Simulation summary

crystal & symmetry & theory & net magnetic moment [μB/atom] \\
\hline
η-Cu2In & P63/mmc & r²SCAN+rVV10 & 0.00 \\
LaRu4Bi12 & Im-3 & r2SCAN & 0.00 \\